Calculated properties

At the DFT (r2SCAN) level, an In atom (with a share of the trapped electrons; neighbours O at 2.17, 2.18, 2.24, 2.34 and 2.48 Å; nearest metal In at 2.77 Å; 2.74 Å from the defect) at interstitial H (charge -1; as a hydroxyl; nearest metals Ga at 2.4 Å, Ga at 2.7 Å, In at 2.7 Å, Ga at 2.9 Å and Ga at 3.6 Å) in amorphous In-Ga oxide (In:Ga = 1:5) (remark: a learned potential made the glass; metals trap two of the electrons, and in HSE06 such forms are almost never as stable as charge +1; includes a lasting rearrangement of the glass) shows a gain of s electrons in the atom's sphere (relative to the same atom without the defect) of 0.11.

At the RPBE//rev-vdW-DF2 level, Pt(CH2)(CH3)2Cp adsorbed on Si-terminated PtSi(011) (axes b < a < c) (remark: the same calculation in rev-vdW-DF2 missed its lab check) shows a formation energy (against Pt(s), CH4(g) and H2(g)) of 9.28 eV.

According to LAK on r²SCAN geometries, an O atom (bonded to 2 In and 1 Ga; 2.85 Å from the defect) at an O vacancy (charge 0; the missing O was bonded to 2 In and 1 Ga; nearest metals Ga at 1.7 Å, In at 1.9 Å, In at 2.0 Å, Ga at 3.7 Å and In at 3.7 Å) in a-InGaO (In:Ga = 1:1) (remark: such values missed their lab check; a learned potential made the glass; the structure isn't a minimum in HSE06) has a quadrupole coupling C_Q of ¹⁷O of 5.09 MHz.

At the CCSD(T)//ωB97X-D3(BJ) level, gaseous AlCl2(PH3) (name: dichloro(phosphine)aluminium) (remark: not checked against measurements) shows a vertical ionization energy of 7.40 eV, an adiabatic ionization energy of 6.24 eV, a vertical electron affinity of 1.07 eV, an adiabatic electron affinity (the anion is in loosely held pieces) of 1.99 eV and an anion vertical detachment energy (the anion is in loosely held pieces) of 3.04 eV.

At the DFT-LDA level, 1L-WS2 on 2L-MoS2 (AbA BaB AcA from the bottom) (stacking written from the bottom layer up, anion sites capitalized, lattice mismatch fully accommodated by strain) (remark: not checked against measurements; the LDA lacks long-range dispersion) shows an interlayer binding energy (per interface) of 12.65 meV/Å².

According to DFT (r2SCAN), an In atom (bonded to 6 O; 3.60 Å from the defect) at interstitial H (charge -1; as H on metal; nearest metals Zn at 1.7 Å, In at 2.0 Å, Zn at 2.7 Å, In at 2.8 Å and In at 3.2 Å) in a-InZnO (In:Zn = 2:1) (remark: such values missed their lab check, which had only other elements; a learned potential made the glass; usually not the lowest form at this charge) has a quadrupole coupling C_Q of ¹¹⁵In of -167 MHz and a field-gradient asymmetry η of 0.84.

At the rev-vdW-DF2//r²SCAN+rVV10 level, the reaction Hf* + 4 F* + 3 HCOOH(g) → Hf vacancy + HfF(HCOO)3(g) + 3 HF(g) at a top Hf atom (originally bonded to already come out onto the surface, 6.3 Å from its site, and has 6 F) on F-terminated m-HfO2(-111) (18.3 F nm⁻²) (reconstructed surface, 1.31 nm² cell) (remark: r2SCAN+rVV10 missed its lab check on which materials etch; the surface has many rebuilt forms, and lower ones may exist; the surface is metastable, as it has a lower form) shows an overall reaction energy per atom removed of 2.87 eV.

According to ωB97M-V//ωB97X-D3(BJ), gaseous NO3 (name: the neutral radical of the nitrato ligand) has an adiabatic electron affinity of 4.04 eV.

At the LAK level, La7Pd3 (P6_3mc, No. 186) (geometry optimized at the r²SCAN level) shows a ballistic conductance per area (across the (0001) plane) of 0.299 ×10¹⁵ S/m², a ballistic conductance per area (across the (10-10) plane) of 0.210 ×10¹⁵ S/m², a ballistic conductance per area (across the (11-20) plane) of 0.214 ×10¹⁵ S/m² and a ballistic conductance per area (across the (10-11) plane) of 0.271 ×10¹⁵ S/m².

According to r²SCAN+rVV10, wz-AlN:Zn,Ti with 8.33% Zn and 8.33% Ti as percentages of all cation sites ((0001) film, -3% biaxial strain, one Al40Zn4Ti4N48 SQS) has a volume per cation site of 20.40 Å³, a c/a ratio of 1.672, a mean internal parameter u of 0.3740 and a mean in-plane stress (positive if tensile) of -14.6 GPa.

At the HSE06-D3(BJ)//r²SCAN+rVV10 level, the reaction C6H6N* + H* → aniline at a full inhibitor layer of aniline (bound by aniline + OH* → C6H6N* + H2O; 3.6 per nm²) on OH-covered wurtzite CoO(0001) (5.7 bridging OH/nm²) as a model for the native oxide on Co (1.40 nm² supercell) (remark: r2SCAN+rVV10 missed its lab check on layers' densities and losses) shows a reaction energy (to the adsorbed products) of 0.74 eV.

At the DFT-LDA level, rutile TiO2 with 1 Ce for Ti in 8 formula units (stress-free, space group P1, the ideal rutile cell's axes a ≤ b) (remark: not checked against measurements) shows a lattice constant a of 4.623 Å, a lattice constant b of 4.624 Å, a lattice constant c of 3.012 Å, a volume per formula unit of 32.17 Å³ and a largest deviation of a cell angle from 90° of 1.6 degrees.

According to DFT (r2SCAN), C migration by the interstitial mechanism in diamond cubic Si (Fd-3m) (path: the lowest for long-range travel, charge 0) (remark: this method missed its lab check) has a lowest principal value of the saddle's elastic dipole less the ground state's orientation average (positive if it expands the crystal) of -12.7 eV, a middle principal value of the saddle's elastic dipole less the ground state's orientation average (positive if it expands the crystal) of -0.2 eV and a highest principal value of the saddle's elastic dipole less the ground state's orientation average (positive if it expands the crystal) of 4.1 eV.

According to DFT (PBEsol), a Ge(Ru) center in hcp ruthenium (P6_3/mmc, No. 194) (remark: this method missed its lab check) has a change in formation energy at a hydrostatic volume change of -1.5% of 27 meV, a change in formation energy at a hydrostatic volume change of +1.5% of -32 meV, a change in formation energy at -2% biaxial strain in the (001) plane of -23 meV, a change in formation energy at +2% biaxial strain in the (001) plane of -38 meV, a change in formation energy at -1% strain under uniaxial stress along [100] of -4 meV and a change in formation energy at +1% strain under uniaxial stress along [100] of -5 meV.

At the r²SCAN-D4//PBE0-D3(BJ) level, the gas-phase reaction PH2(NMe2) → PH + HNMe2 (remark: not checked against measurements; the saddle lies below the separated products; the products need a change of spin) shows an activation enthalpy at 298 K (one step) of 199.3 kJ/mol.

At the HISS + one-dimensional multiphonon theory with HSE06 coupling level, a Mn(Ga) center in β-gallium(III) oxide (C2/m, No. 12) (Ga site with O coordination number 6 and average bond distance 2.00 Å, supercell moment 4 μB for charge 0, 5 μB for charge -1) (remark: depends on where the coupling is taken; such values missed their lab check badly, and real capture can be far faster) shows a direct multiphonon capture cross-section at 300 K (electron capture at charge 0) of 9e-16 cm².

According to DFT (r2SCAN), an In atom (neighbours O at 1.98, 2.07, 2.11 and 2.11 Å; nearest metal Zn at 3.07 Å; 2.64 Å from the defect) at an O vacancy (charge +1; the missing O was bonded to 1 In, 1 Ga and 2 Zn; nearest metals Ga at 1.6 Å, Zn at 1.8 Å, In at 2.6 Å, Zn at 2.8 Å and Ga at 3.4 Å) in amorphous oxide with a metal composition of In:Ga:Zn = 1:3:2 (remark: a learned potential made the glass; this form is never the stable one in HSE06) has a net s spin on the atom (in its PAW sphere) of -0.001 electrons, a net p spin on the atom (in its PAW sphere) of -0.002 electrons and a net d spin on the atom (in its PAW sphere) of 0.001 electrons.

At the DFT (r2SCAN) level, L21 Ni2ZnGe (remark: not checked against measurements) shows a share of the projected density of states at the Fermi level (Ni s orbitals) of 5 %, a share of the projected density of states at the Fermi level (Ni p orbitals) of 4 %, a share of the projected density of states at the Fermi level (Ni d orbitals) of 61 %, a share of the projected density of states at the Fermi level (Zn s orbitals) of 2 %, a share of the projected density of states at the Fermi level (Zn p orbitals) of 2 % and a share of the projected density of states at the Fermi level (Zn d orbitals) of 1 %.

At the HISS level, interstitial H near the interface of Al2O3 on As-terminated In0.5Ga0.5As(001) (9.2 Å into the In0.5Ga0.5As from interface 1, the upper As-terminated (001) face of In0.5Ga0.5As against Al2O3, bonded to 1 As + 1 In at charge +1, bonded to 1 Ga at charge -1) (remark: one site in one model; one charge is only metastable; the same calculation in HSE06 missed its lab check) shows a transition level above valence band of In0.5Ga0.5As (+1/0) of 1.30 eV.

According to harmonic transition-state theory on RPBE//rev-vdW-DF2, the reaction Ti(N(CH3)2)Cp(NH)* → Ti(N(CH3)2)(Cp)* + NH* on N/Ti-terminated TiN(100) has a log10 of the forward rate constant in s⁻¹ (200 °C) of -11.0, a log10 of the forward rate constant in s⁻¹ (300 °C) of -6.7, a log10 of the forward rate constant in s⁻¹ (400 °C) of -3.6 and a log10 of the backward rate constant in s⁻¹ (300 °C, per site at unit coverages) of 7.0.

At the DFT (r2SCAN) level, a Zn atom (bonded to 5 O; to 4 O without the defect; 3.03 Å from the defect) at interstitial H (charge -1; as H on metal; nearest metals Zn at 1.6 Å, Zn at 1.9 Å, In at 2.9 Å, Zn at 3.0 Å and Zn at 3.0 Å) in amorphous In-Zn oxide (In:Zn = 1:3) (remark: such values missed their lab check; a learned potential made the glass; usually not the lowest form at this charge) shows a quadrupole coupling C_Q of ⁶⁷Zn of -18.4 MHz and a field-gradient asymmetry η of 0.85.

According to scalar-relativistic LDA, an isolated pair of neutral Be and Fe atoms (lowest electronic state found, relative to the separate atoms) (remark: not checked against measurements) has an interaction energy (0.8 Å apart) of 41.34 eV, an interaction energy (0.9 Å apart) of 23.62 eV, an interaction energy (1 Å apart) of 13.61 eV, an interaction energy (1.1 Å apart) of 8.031 eV, an interaction energy (1.2 Å apart) of 4.287 eV and an interaction energy (1.3 Å apart) of 1.810 eV.

According to PBE0-D3(BJ)//ωB97X-D3(BJ), the gas-phase dissociative electron attachment e⁻ + SeHMe → SeH + CH3⁻ (remark: not checked against measurements) has a thermochemical threshold energy at 0 K of 2.72 eV.

According to r²SCAN+rVV10, the etch step (*O)2SiF2 + HF(g) + HF(g) → (*O)SiF3 + *OH + HF(g) (HF breaking the Si-O back bond, with a second HF as the proton's relay) on SiO2 (amorphous, F coverage 4.1 nm⁻²) (attack on the 1.61 Å bond of the Si with pre-reaction bonds to F (1.56, 1.58 Å) and O (1.60, 1.61 Å), in a cell of 1.45 nm²) (remark: one edge is a state of the slab's back; one patch of a glass that a learned potential made; one site of one small amorphous model; the surface is metastable, as it has a lower form) has a theoretical gap of the thin slab with its surface states (before the step) of 6.49 eV, a theoretical gap of the thin slab with its surface states (at the transition state) of 6.47 eV and a theoretical gap of the thin slab with its surface states (after the step, with any gaseous product gone) of 6.49 eV.

At the r²SCAN+rVV10 level, BMe3 adsorbed on hydroxylated monoclinic ZrO2(-111), with 4.5 bridging OH per nm² (coverage 0.75 per nm², intact) (remark: not checked against measurements; a bond of the surface opens) shows an adsorption energy (negative if bound) of -1.07 eV.

According to r²SCAN with semicore states, an O atom (bonded to 2 In and 1 Zn at 1.96 to 2.07 Å) in amorphous oxide with a metal composition of In:Ga:Zn = 3:2:1 (pristine, quenched model 2) (remark: such values missed their lab check; a learned potential made the glass) has a quadrupole coupling C_Q of ¹⁷O of 5.07 MHz.

According to B2GP-PLYP-D3(BJ)//ωB97X-D3(BJ), the gas-phase dissociative electron attachment e⁻ + AlH2(OMe) → AlH(OMe) + H⁻ (remark: not checked against measurements) has a thermochemical threshold energy at 0 K of 3.00 eV.

According to r²SCAN+rVV10, the reaction O-H* + WCl5 → O-WCl4* + HCl at a full inhibitor layer of acetic acid (bound by AcOH + OH* → C2H3O2* + H2O; 5.4 per nm²), less one molecule per cell, on amorphous Al2O3 with 7.2 OH per nm² (1.11 nm² cell) (remark: not checked against measurements; from a constrained structure, not a true saddle; one patch of a glass that a learned potential made; the reference layer relaxed to a lower form; the slab has a lower form) has a transition-state energy (relative to the separated reactants) of 1.48 eV, an activation barrier (from the adsorbed state) of 3.12 eV and a shift of the transition-state energy by the inhibitor (inhibited less uninhibited surface, each at its best site) of 2.89 eV.

At the r²SCAN+rVV10 level, the reaction Si-Si + HF → Si-F + H-Si of one molecule with one Si-Si bond in SiOₓ glass (x = 1.75, simulated as Si40O70) (at one 2.29 Å bond picked for a low transition state, with the attacked Si bonded to 3 O and 1 Si, and the leaving Si to 3 O and 1 Si at angles of 100°, 109° and 120° to the bond, in the product) (remark: the glass is a bond-switching model) shows a Bader charge of the attacked Si of 3.28 e, a Bader charge of the leaving Si of 3.13 e, a Bader charge of the molecule's F of -0.86 e and a Bader charge of the transferred H of -0.67 e.

According to r²SCAN+rVV10, AlN with 8.33% cation-site In doping in the layered-hexagonal (h-BN-type) phase, layers held planar (Al44In4N48 SQS supercell, one configuration, coherent with wurtzite (0001) at +1% biaxial strain) has a volume per cation site of 19.42 Å³, a c/a ratio of 1.408 and a mean in-plane stress (positive if tensile) of -25.6 GPa.

At the DD-r²SCAN level, a Fe(In) center in bixbyite indium(III) oxide (In sublattice position coordinated by 6 O atoms, mean separation 2.18 Å, total spin magnetization 3 μB (charge state +2), 4 μB (charge state +1), metastable state of the +1 defect) shows a mass-weighted displacement ΔQ between the charge states (+2/+1) of 2.26 amu^½ Å and a largest displacement of an atom between the charge states (+2/+1) of 0.24 Å.

According to r²SCAN on r²SCAN+rVV10 geometries, a surface Al atom (bonded to 6 Ru and 2 Al, and to O of the adsorbate; 0.1 Å above the adsorbate-free surface's top heavy atom) beside intact adsorbed CF3COOH on bare RuAl(110) (coverage 1.00 per nm²) has a Bader charge of Al (ground state) of 1.94 e and a Bader charge of Al (with the core hole, counting its charge) of 0.73 e.